DFT results

ωB97M-V without VV10//ωB97X-D3(BJ) gives gaseous V(OMe)2 (name: dimethoxovanadium) (remark: not checked against measurements) an isotropic static electronic polarizability of 11.2 Å3.

ωB97X-D3(BJ) gives gaseous CF3CHO (name: trifluoroacetaldehyde) a shortest C–F bond distance of 1.325 Å, a largest carbon–fluorine bond length of 1.344 Å, a r(C-C) of 1.544 Å, a R_C–H of 1.105 Å and a R_C–O of 1.192 Å.

RPBE//rev-vdW-DF2 predicts that the reaction CH2CH2CHC* → CHCH2CHC* + H* on Ru(0001) (remark: not checked against measurements) has a reaction energy relative to isolated adsorbed species, without coadsorbate interactions of -0.23 eV.

r2SCAN on HSE06 geometries gives the hafnium-hydrogen pair (Hf_Si–H_i) in α-quartz silica (P3_221, no. 154) (charge 0, spin 1/2, about C1 symmetry, nucleus: O with 2 Si at 1.61 Å, 2.53 Å from the atom with the most spin) (remark: this charge is never the stable one; in a test radical the isotropic part was over 25% off the all-electron value) an isotropic ¹⁷O HFCC of -4.94 MHz and a ¹⁷O anisotropic HFCC A_aniso (A∥ = A_iso + 2A_aniso) of -3.19 MHz.

r2SCAN-D4//ωB97X-D3(BJ) gives gaseous TiCl3(NHtBu) (name: (tert-butylamido)trichlorotitanium) (remark: not checked against measurements; the ion is at best metastable) an adiabatic IE of 8.66 eV.

a collision-limit estimate on ωB97M-V//PBE0-D3(BJ) gives the gas-phase reaction InMe3(NMe3) → InMe3 + NMe3 (remark: not checked against measurements) a log₁₀ of the upper-bound high-pressure-limit rate coefficient in s⁻¹ at 200 °C of 9.4, a log₁₀ of the upper-bound high-pressure-limit rate coefficient in s⁻¹ at 300 °C of 10.9 and a log₁₀ of the upper-bound high-pressure-limit rate coefficient in s⁻¹ at 400 °C of 12.0.

r2SCAN+rVV10 gives the polar Pca2₁ phase of HfO2 with 6.25 cat.% Nd and compensating vacancies on 1.56% of O sites (coherently strained (111) film, -2% biaxial, disorder represented by one Hf30Nd2O63 quasirandom cell, single ferroelectric domain, 1-axis long, 3-axis parallel to the fluorite-referenced polarization) (remark: not checked against measurements) a substrate-clamped piezoelectric constant d33,f in the out-of-plane direction of -4.35 pm/V.

HSE06 hybrid DFT gives a silicon interstitial in β-silicon nitride (net magnetization 1 μB (q = -3), 0 μB (q = -4), metastable geometry for q = -4) (remark: an unsure charge correction; such values missed their lab check) a full width at half maximum of the emission band at 0 K for hole capture at charge -4 of 0.55 eV.

HSE06 ΔSCF on r2SCAN+rVV10 geometries predicts that a C atom (bonded to 2 C and F; one of 2 alike) of gaseous hexafluorobutadiene (C4F6) (in the isolated-molecule limit) has a C 1s ionization potential (IP, relative to vacuum, aligned to one experimental line) of 294.33 eV and a C 1s CLS relative to C coordinated to 4 H in an isolated CH4 molecule of 3.49 eV.

ωB97M-V/C-PCM//B3LYP-D4 predicts that the cleavage of the Si–N bond of the silicon nitride cluster model Si(OH)2F-NHSiH3 by HF in aqueous solution (explicit solvation by 3 further H2O, 1 mol dm⁻³ etchant, by an associative mechanism) (remark: this method missed its lab check; ωB97M-V's Si-N barriers are far below those from measured etch rates) has a Gibbs energy of activation at 25 °C taken as the largest increase from the reactants or any preceding minimum of 51.8 kJ/mol and a lg(k/s⁻¹) per bond from Eyring theory at 25 °C and c(etchant) = 1 mol/L of 3.7.

ωB97M-V//ωB97X-D3(BJ) predicts that the gas-phase dissociative ionization e⁻ + AlMe2(NEtMe) → AlMe2 + NEtMe⁺ (rearranged) + 2 e⁻ (remark: not checked against measurements) has a thermochemical threshold E_th(0 K) of 9.30 eV.

scalar-relativistic CCSD(T) predicts that an isolated neutral Nb–Pd atom pair (lowest electronic state found, relative to the separated-atom limit) (remark: not checked against measurements) has an interatomic potential at 1.2 Å of 71.65 eV, an interatomic potential at 1.3 Å of 43.32 eV, an interatomic potential at 1.4 Å of 25.53 eV, an interatomic potential at 1.5 Å of 14.39 eV, an interatomic potential at 1.6 Å of 7.436 eV and an interatomic potential at 1.8 Å of 0.512 eV.